* ZrO2 (P42/nmc), [110] axis strained uniaxially by +3.6%: rigid-ion Morse (force field) (remark: doubtful) strain energy 27.01 meV per atom, uniaxial stress (tension positive) 21.54 GPa
* InGaP2 (P3m1), -0.75% biaxial strain parallel to (10-10): DFT-PBEsol strain energy 1.064 meV per atom, mean in-plane stress σ_∥ (positive = tensile) -1.077 GPa